- GaInAg2S4 (I-4): the study of doping limits (r2SCAN, against HSE06's band edges) n-type Fermi-level pinning position below the conduction band edge 0.19 eV, p-type doping limit above the VBM 0.11 eV